First-principles data

B11 CuTi, +3% biaxial strain in the (110) plane by EAM (force field) → lowest optical phonon frequency at Γ (imaginary shown as negative) 139.8 1/cm
CuPS3 in P42/mnm, at 2 GPa by r2SCAN meta-GGA → lowest optical phonon frequency at Γ (imaginary shown as negative) 44.68 1/cm, orientationally averaged electronic relative permittivity εr,∞ 6.854, orientationally averaged refractive index in the long-wavelength limit 2.618